Computed values

[LAK on r2SCAN geometries] InGaZnO4 in a low-density amorphous state at 5.53 g/cm³, Zn atom (bonded to 4 O; 3.87 Å from the defect) at an O vacancy holding two H (charge +2; as one H on metal and a hydroxyl; the missing O was bonded to 4 In; nearest metals In at 2.3 Å, In at 2.3 Å, In at 2.3 Å, In at 2.6 Å and Ga at 3.6 Å) (remark: such values missed their lab check; a learned potential made the glass): C_Q(⁶⁷Zn) = -22.2 MHz